Computed values

* BaBS3 [P21/c]: DFT-r2SCAN Debye sound velocity 1.71 km s⁻¹, maximum speed of sound in any direction 5.17 km s⁻¹, min. single-crystal sound speed (all directions) 1.00 km s⁻¹, acoustic impedance Z (polycrystal) 10.0 MRayl, Cahill's glass limit of the phonon thermal conductivity at 300 K 0.40 W/(m·K)
* Ba7TiN6 [Pbcn]: DFT-r2SCAN K0 55 GPa
* Sc3Cu4Si4 [Immm]: isotropic Eliashberg theory in r2SCAN superconducting transition temperature from isotropic Eliashberg theory 0.0 K
* Mg3In2S6 [C2/m], temperature: 300, grain: 20, mass of: In, mass: 24.3: Boltzmann equation in r2SCAN, with In's mass set to 24.3 orientationally averaged lattice thermal conductivity κ_lat with boundary scattering in 20 nm grains and the mass of one element changed (r²SCAN-BTE, T = 300 K) 1.77 W/(m·K)